crystal, system, functional, remark, non-dissociative adsorption energy (negative if bound) [eV]
OH-terminated amorphous SiO₂ (4.1 OH nm⁻²), "methanethiol adsorbed, 1.45 nm² supercell", ωB97M-V//r²SCAN+rVV10, not checked against measurements; one patch of a glass that a learned potential made; the slab has a lower form, -0.65